DFT results

compound  symmetry  system  theory  remark  result
Pb$_4$GeSn$_3$  #3  uniaxial strain ∥ [001]: +1%  DFT (r2SCAN)  -  near-Fermi-level density of states (DOS, window half-width ≈ 0.2 eV) 0.154 states/eV per atom; strain energy per atom 0.314 meV/atom; uniaxial tensile stress (negative in compression) 0.330 GPa
Ti$_2$NbN$_3$  #12  -  DFT (LDA)  -  lowest optical phonon frequency at Γ (imaginary shown as negative) 108.7 cm-1
V2O5  C2/m  on the lattice of Ta2O5  DFT (PBE)  -  average nearest-neighbor distance 1.714 Å; mean distance between the vanadium site and the 5 closest atoms 1.925 Å
GeP  -  two-dimensional crystal, +2.4% in-plane biaxial strain  GLLB-SC  doubtful  m$_e$* 0.27 m_0